First-principles data

LAK on r2SCAN geometries predicts that an O atom (bonded to 4 Zn; 3.91 Å from the defect) at interstitial H (charge -1; as a hydroxyl; nearest metals Ga at 2.4 Å, Zn at 2.6 Å, In at 2.8 Å, Ga at 3.1 Å and Zn at 3.3 Å) in amorphous InGaZnO4 (remark: such values missed their lab check; a learned potential made the glass; metals trap two of the electrons, and in HSE06 such forms are almost never as stable as charge +1; includes a lasting rearrangement of the glass) has an electric quadrupole coupling constant C_Q of the O-17 nucleus of -1.67 MHz.